Calculated properties

r2SCAN molecular dynamics gives the recoil ejection of MoH from the surface of (110)-oriented molybdenum with 10.7 × 10¹⁴ hydrogen atoms/cm² added to its bare surface (kick along the outward normal to the group MoH as a whole with ligands that it shared with its neighbours, which has 10 Mo-Mo, 2 Mo-H and 2 H-Mo bonds to the surface and whose Mo lies 1.06 Å below the highest atom, 0.84 nm² cell at 0 K, one trajectory after a recoil of 8.915 eV, the departing fragment being the kicked atoms with any ligands that hung on them, less any that have broken away) a m_sph of the departing fragment at t = 13.89 fs of 0.00 μ_B, a m_sph of the departing fragment at t = 27.09 fs of 2.12 μ_B, a m_sph of the departing fragment at t = 40.98 fs of 2.76 μ_B, a m_sph of the departing fragment at t = 57.6 fs of 3.53 μ_B, a m_sph of the departing fragment at t = 77.4 fs of 3.94 μ_B and a m_sph of the departing fragment at t = 101.6 fs of 4.31 μ_B.
r2SCAN molecular dynamics gives the recoil ejection of Br from the surface of (110)-oriented aluminum with 8.9 × 10¹⁴ bromine atoms/cm² added to its bare surface (kick along the outward normal to the Br atom, which has 1 Br-Al bond to the surface and is outermost, 0.90 nm² cell at 0 K, one trajectory after a recoil of 2.707 eV, the departing fragment being the kicked atoms with any ligands that hung on them, less any that have broken away) a m_sph of the departing fragment at t = 22.74 fs of 0.00 μ_B, a m_sph of the departing fragment at t = 46.12 fs of 0.00 μ_B, a m_sph of the departing fragment at t = 81.18 fs of 0.00 μ_B and a m_sph of the departing fragment at t = 357.78 fs of 0.00 μ_B.
r2SCAN molecular dynamics gives the recoil ejection of HfF from the surface of rearranged form of amorphous HfO2 with F, then modified (added HF: 1.7 per nm²) (kick along the outward normal to the group HfF as a whole, which has 4 Hf-F and 1 Hf-O bonds to the surface and whose Hf lies 1.84 Å below the highest atom, 1.19 nm² cell at 0 K, one trajectory after a recoil of 12.23 eV, the departing fragment being the kicked atoms with any ligands that hung on them, less any that have broken away) (remark: may be off, as the trajectory didn't conserve energy well; a learned potential made the glass) a m_sph of the departing fragment at t = 16.3 fs of 0.00 μ_B, a m_sph of the departing fragment at t = 32.8 fs of 0.00 μ_B, a m_sph of the departing fragment at t = 56.8 fs of 0.00 μ_B, a m_sph of the departing fragment at t = 92.8 fs of 0.00 μ_B, a m_sph of the departing fragment at t = 127.3 fs of 0.00 μ_B and a m_sph of the departing fragment at t = 157.3 fs of 0.00 μ_B.
r2SCAN molecular dynamics gives the recoil ejection of AlF from the surface of α-phase Al2O3(0001), bare before modification, O replaced by 2 F, 5.1 per nm² (kick along the outward normal to the group AlF as a whole, which has 2 Al-O and 2 Al-F bonds to the surface and whose Al lies 1.15 Å below the highest atom, 1.37 nm² cell at 0 K, one trajectory after a recoil of 7.644 eV, the departing fragment being the kicked atoms with any ligands that hung on them, less any that have broken away) (remark: may be off, as the trajectory didn't conserve energy well) a m_sph of the departing fragment at t = 231.74 fs of 0.00 μ_B.
r2SCAN molecular dynamics predicts that the recoil ejection of SiF from the surface of NH2- and NH-bearing amorphous Si3N4 in reconstructed form, with HF added at 0.9 per nm² (kick along the outward normal to the group SiF as a whole, which has 3 Si-N bonds to the surface and whose Si lies 2.60 Å below the highest atom, 1.16 nm² cell at 0 K, one trajectory after a recoil of 17.08 eV, the departing fragment being the kicked atoms with any ligands that hung on them, less any that have broken away) (remark: a learned potential made the glass) has a m_sph of the departing fragment at t = 6.48 fs of 0.00 μ_B, a m_sph of the departing fragment at t = 13.16 fs of 0.00 μ_B, a m_sph of the departing fragment at t = 21.65 fs of 0.00 μ_B, a m_sph of the departing fragment at t = 33.05 fs of 0.00 μ_B, a m_sph of the departing fragment at t = 49.48 fs of 0.00 μ_B and a m_sph of the departing fragment at t = 67.75 fs of 0.00 μ_B.
r2SCAN molecular dynamics gives the recoil ejection of ZnBr from the surface of rearranged form of amorphous InGaZnO4 with OH, then modified (OH replaced by Br: 6.9 per nm²) (kick along the outward normal to the group ZnBr as a whole with ligands that it shared with its neighbours, which has 2 Zn-O, 1 Zn-Br, 1 Br-In and 1 Br-Zn bonds to the surface and whose Zn lies 1.66 Å below the highest atom, 1.16 nm² cell at 0 K, one trajectory after a recoil of 4.775 eV, the departing fragment being the kicked atoms with any ligands that hung on them, less any that have broken away) (remark: may be off, as the trajectory didn't conserve energy well; a learned potential made the glass) a m_sph of the departing fragment at t = 218.04 fs of 0.00 μ_B, a m_sph of the departing fragment at t = 269.03 fs of 0.00 μ_B, a m_sph of the departing fragment at t = 326.03 fs of 0.00 μ_B, a m_sph of the departing fragment at t = 371.03 fs of 0.00 μ_B, a m_sph of the departing fragment at t = 449.03 fs of 0.00 μ_B and a m_sph of the departing fragment at t = 524.03 fs of 0.00 μ_B.
r2SCAN molecular dynamics gives the recoil ejection of F from the surface of hydroxylated α-cristobalite SiO2(101) (4.9 OH/nm², as single silanols) with 4.9 HF/nm² added (kick along the outward normal to the F atom, which has no covalent bonds to the surface and lies 1.97 Å below the highest atom, 1.63 nm² cell at 0 K, one trajectory after a recoil of 3.608 eV, the departing fragment being the kicked atoms with any ligands that hung on them, less any that have broken away) (remark: may be off, as the trajectory didn't conserve energy well) a m_sph of the departing fragment at t = 8.79 fs of 0.00 μ_B, a m_sph of the departing fragment at t = 23.79 fs of 0.00 μ_B, a m_sph of the departing fragment at t = 39.16 fs of 0.00 μ_B, a m_sph of the departing fragment at t = 53.6 fs of 0.00 μ_B, a m_sph of the departing fragment at t = 68.94 fs of 0.00 μ_B and a m_sph of the departing fragment at t = 84.17 fs of 0.00 μ_B.
r2SCAN molecular dynamics predicts that the recoil ejection of WO from the surface of (110)-oriented tungsten with 1.2 × 10¹⁴ oxygen atoms/cm² added to its bare surface (kick along the outward normal to the group WO as a whole with ligands that it shared with its neighbours, which has 10 W-W and 2 O-W bonds to the surface and whose W lies 1.16 Å below the highest atom, 0.85 nm² cell at 0 K, one trajectory after a recoil of 11.56 eV, the departing fragment being the kicked atoms with any ligands that hung on them, less any that have broken away) has a m_sph of the departing fragment at t = 16.13 fs of 0.00 μ_B, a m_sph of the departing fragment at t = 33.46 fs of 0.00 μ_B, a m_sph of the departing fragment at t = 54.46 fs of 2.17 μ_B, a m_sph of the departing fragment at t = 78.46 fs of 3.44 μ_B, a m_sph of the departing fragment at t = 105.46 fs of 3.32 μ_B and a m_sph of the departing fragment at t = 138.46 fs of 3.78 μ_B.
r2SCAN molecular dynamics gives the recoil ejection of GeCl from the surface of Cl-terminated Ge(100)-(2×1) (one Cl per dimer atom) (kick 25° from the outward normal at a random open azimuth to the group GeCl as a whole, which has 3 Ge-Ge bonds to the surface and whose Ge lies 2.03 Å below the highest atom, 1.28 nm² cell at 0 K, one trajectory after a recoil of 6.356 eV, the departing fragment being the kicked atoms with any ligands that hung on them, less any that have broken away) a m_sph of the departing fragment at t = 18.79 fs of 0.00 μ_B, a m_sph of the departing fragment at t = 36.4 fs of 0.00 μ_B, a m_sph of the departing fragment at t = 61.09 fs of 0.10 μ_B, a m_sph of the departing fragment at t = 91.37 fs of 0.02 μ_B, a m_sph of the departing fragment at t = 122.53 fs of 0.00 μ_B and a m_sph of the departing fragment at t = 158.26 fs of 0.00 μ_B.